PBEsol gives MgCdO2 (space group I-42d) an effective mass of electrons of 0.23 m_e.
r2SCAN predicts that ScIn2AlN4 (space group Amm2) (pressure: 12 GPa) has a lattice constant a of 3.327 Å, a b-axis length of 6.774 Å, a cell length c of 9.234 Å, a volumetric mass density of 5.707 g cm⁻³, an average nearest-neighbor distance of 1.965 Å and a distance from scandium to the closest atom in its first coordination shell of 2.011 Å.